compound & symmetry & theory & calculated minimum direct energy gap [eV] & mass density [g/cm³] \\
\hline
GdFe2H6 & F-43m & DFT-HSE06 & 1.52 & 6.25 \\